Task: estimate the r2SCAN+rVV10 result for CaGe2Br6 (space group R-3m, no. 166) (remark: without LO-TO splitting).
Answer: top zone-centre optical mode 266 cm^-1

Q: What does r2SCAN give for Ca2LaNbO6 (space group R3, no. 146) (at a pressure of 16 GPa) (remark: without LO-TO splitting)?
A: The top zone-centre optical mode is 781 cm^-1.